Formula	Symmetry	Case	Theory	Remark	Result
the fourth transition state in the aqueous cleavage of the Si-O bond of SiF3-OAl(OH)2(H2O) (a cluster model of a silicate of Al) by H3PO4	-	3 further explicit waters, etchant at 1 mol/L, associative path; at this point: H transfer	ωB97M-V/SMD//B3LYP-D4	-	Si(central)–O(leaving) Wiberg index 0.40; net atomic charge of the silicon centre from intrinsic atomic orbitals 1.96 e; leaving O atom charge (IAO) -0.86 e
H3PO4-induced splitting of the Si–N bond in a water-solvated silicon nitride cluster (Si(OH)3-NHSiH3)	-	4 additional explicit water molecules, 1 M etchant, associative mechanism	ωB97M-V/C-PCM//B3LYP-D4	this method missed its lab check	ΔG_RC relative to isolated reactants (T = 25 °C) 25.8 kJ mol⁻¹; Gibbs free energy of the first transition state (Si-O bond formation) relative to the separated reactants at 25 °C 37.0 kJ mol⁻¹; ΔG(separated reactants → intermediate adduct) at 25 °C 14.2 kJ mol⁻¹; relative free energy of TS2 at 25 °C (Si-N cleavage, separated reactants taken as zero) 29.1 kJ mol⁻¹; G(product complex) − G(separated reactants) at 25 °C -29.4 kJ mol⁻¹
wurtzite AlN	-	Y-Mg pair (Y_Al–Mg_Al), charge +1, spin 1, about C1 symmetry, nucleus: Y with 5 N at 2.14 to 2.83 Å, part of the defect, 2.19 Å from the atom with the most spin	DD-PBE0 on HSE06 geometries	the isotropic part lacks core polarization	⁸⁹Y isotropic hyperfine coupling constant -10.7 MHz; anisotropic ⁸⁹Y hyperfine parameter b (A∥ = a + 2b) -7.24 MHz
amorphous SiO2 slab bearing 4.1 OH per square nanometer of surface	-	band of the Si-O stretch of O bonded to Ru and Si (the lower in wavenumber of 2 such; one mode per cell) at the reacting site after the step O-H* + O-Ru(EtCp)* → (O)2Ru* + EtCpH (earlier: Ru(EtCp)(dmpd) binds at O-H and loses dmpd as Hdmpd; dmpd = 2,4-dimethylpentadienyl), simulation cell of 1.5 nm²	rev-vdW-DF2	not checked against measurements; one small patch, and a learned potential made the glass; the product may have lower forms	IR intensity per cell with the field normal to the surface 17 km/mol
amorphous InGaZnO_x (In/Ga/Zn molar ratio 3/1/2)	-	Zn atom (bonded to 4 O; 3.98 Å from the defect) at interstitial H (charge -1; as a hydroxyl; nearest metals Zn at 2.6 Å, In at 2.8 Å, Ga at 2.8 Å, In at 2.8 Å and Zn at 2.9 Å)	r2SCAN meta-GGA	not checked against measurements; a learned potential made the glass; it may ionize in a larger cell; metals trap two of the electrons, and in HSE06 such forms are almost never as stable as charge +1; without the cell's charged background, about 0.2 eV higher per unit of positive charge; with the core hole its sign may differ	initial-state Zn 1s core-level binding energy shift relative to the Zn average in the defect-free film 0.07 eV; defect-induced initial-state shift in the Zn 1s binding energy of the same atom 0.04 eV
F_O defect in a-In-Ga-O (In/Ga = 1/1)	-	4-fold O site, pre-defect distances 1.98/2.04 Å to Ga and 2.16/2.54 Å to In	r2SCAN meta-GGA	a learned potential made the glass; not checked against measurements; one site in one model	Fermi level, counted upwards from the conduction band minimum, at which the ion takes two electrons and parts into a neutral O vacancy and a distant ion (charge +1) 1.01 eV
Ir(111)-(2×2) with 0.25 ML of O in fcc sites	-	Si atom (bonded to 3 H, and to Ir of the surface) of intact adsorbed SiH3, θ = 0.98 nm⁻²	r2SCAN+rVV10	at best metastable, as a reacted form is lower	Si–H bond length 1.49 angstrom; Si–Ir bond length to the surface 2.39 angstrom; vertical position with respect to the top non-H surface atom prior to adsorption 1.2 angstrom
amorphous GaZnO_x (Ga/Zn = 1/5)	-	O atom (neighbours Zn at 1.95 Å (which has 4 O), Zn at 1.96 Å (4 O), Zn at 2.01 Å (4 O), Zn at 2.07 Å (4 O)), defect-free, melt-quenched sample 6, broadened by 1 eV, energy scale aligned to the experimental peak of ZnO	r2SCAN with half a core hole	not checked against measurements; a learned potential made the glass	O K-edge XANES peak height (absolute cross section, peak 1 of 2) 1.06 Mb; absolute height of the 2nd of 2 peaks in the oxygen K-edge absorption spectrum 0.96 Mb
RhAl	Pm-3m	Au migration by the vacancy mechanism, on Al's site, paired with a vacancy of Al	PBEsol on r2SCAN geometries	the same calculation in r2SCAN missed its lab check	activation energy of diffusion at a fixed vacancy concentration 2.80 eV
aqueous cleavage of the Si-O bond of Si(OH)3-OB(OH)3⁻ (a cluster model of borosilicate glass) by water (helped by NH3)	-	3 additional explicit water molecules, 1 M etchant, associative mechanism	ωB97M-V/C-PCM//B3LYP-D4	this method missed its lab check; in ωB97M-V/SMD it lies below a neighboring minimum, so is no barrier from that side	relative Gibbs energy of TS2 (hydrogen transfer, 25 °C, separated reactants as zero) 50.8 kJ mol⁻¹
LaF3(0001)	-	ligand transfer F* + SiBr(CH3)3 → Br* + SiF(CH3)3, which hands Br to a top La atom (originally bonded to 9 F), 1.33 nm² cell	RPBE//r2SCAN+rVV10	not checked against measurements; includes a rearrangement after desorption	ΔE_des of the gaseous product -1.32 eV
single-layer h-BN (no substrate) with Mg_B next to V_N	-	-	r2SCAN+rVV10	-	favored charge state with the Fermi energy at the gap centre 0.00 e